Q: What does rev-vdW-DF2 give for CH3OH adsorbed on Ru(10-15) precovered with 2.2 tmm per nm² (1.35 nm² cell, tmm: trimethylenemethane) (remark: the layer rearranges into a lower form than its reference; the layer has a lower arrangement that the search missed; the search may have missed a lower arrangement of the layer)?
A: The nearest-neighbour O_ads–Ru_surf distance is 2.29 Å, the maximum C–H bond distance in the adsorbate is 1.11 Å, the d_C–O of the adsorbed species is 1.44 Å and the d_O–H of the adsorbed species is 1.00 Å.